First-principles data

- MoW₂TaSi₈ (Cmmm): DFT-PBEsol bulk modulus 218 GPa
- Sr3BeN2O (P4/mmm): DFT-PBEsol bulk modulus 82 GPa